Simulation summary

crystal; symmetry; case; functional; nearest C–Ta separation [Å]; distance from C to the nearest ideal N lattice site (vacant) [Å]; distance from C to the nearest Ta vacancy [Å]
tantalum heminitride; P-31m, No. 162; C bound to the Ta vacancy, C next to 5 Ta, host N displaced off the lattice sites; r²SCAN; 2.11; 0.03; 2.1